## cubic ZnS (F-43m), glide on (111) with slip vector 1/6[11-2], glide set, n = 2×10²⁰ cm⁻³
PBEsol on r2SCAN geometries results
remark: not checked against measurements
unstable stacking fault energy (relaxed only along the normal): 803 mJ/m²
fault energy after the whole slip (relaxed only along the normal): 14.6 mJ/m²

## hexagonal InP (P63mc), glide on (0001) with slip vector 1/3[2-1-10], shuffle-set slip
DFT (r2SCAN) results
remark: not checked against measurements
unstable stacking fault energy (relaxed only along the normal): 1020 mJ/m²
fraction of the slip at the energy's maximum (relaxed only along the normal): 0.5
greatest restoring stress (relaxed only along the normal): 8.20 GPa

## cubic SiC (F-43m), glide on (111) with slip vector 1/2[1-10], shuffle plane, p-type with a carrier density of 2×10²⁰ cm⁻³
HSE06 on r2SCAN geometries results
remark: not checked against measurements
unstable stacking fault energy (relaxed only along the normal): 4202 mJ/m²

## cubic GaP (F-43m), glide on (111) with slip vector 1/6[11-2], slip between the narrowly spaced planes (glide set), 10×10²⁰ valence-band holes per cubic centimetre
HSE06 on r2SCAN geometries results
remark: not checked against measurements
unstable stacking fault energy (relaxed only along the normal): 1145 mJ/m²
fault energy after the whole slip (relaxed only along the normal): 34.8 mJ/m²